A (10-12) slab of hexagonal C₂MoTa in #194 was studied in DFT (r2SCAN), where its surface energy equals 2.67 J/m². Y11Al2Ge8 in I4/mmm was studied in DFT (r2SCAN), where its bulk modulus equals 76 GPa. Within DFT (r2SCAN), tetragonal AlN₄VZn₂ in #82 is found to have a density of 4.93 g/cm³ and a cohesive energy of 4.64 eV/atom. Within RPBE, a (001) slab of orthorhombic Ni₅Te₃ in #59 (slab: large) is found to have an adsorption energy of F by RPBE of 0.22 eV.